First-principles data

1. ClF₃ adsorbate on a bare m-ZrO₂(1̄11) slab, molecular adsorption, coverage 0.75 nm⁻²: HSE06-D3//r²SCAN+rVV10 (remark: not checked against measurements; at best metastable, as a reacted form is lower in r2SCAN+rVV10) adsorption energy, defined as E(adsorbate/surface) − E(surface) − E(free adsorbate) -1.53 eV
2. HNMe2 adsorbed on α-cristobalite SiO2(101) with 4.9 Si-CH3 per nm², molecular adsorption, coverage 0.61 nm⁻²: ωB97M-V//r²SCAN+rVV10 (remark: not checked against measurements) adsorption energy, defined as E(adsorbate/surface) − E(surface) − E(free adsorbate) -0.42 eV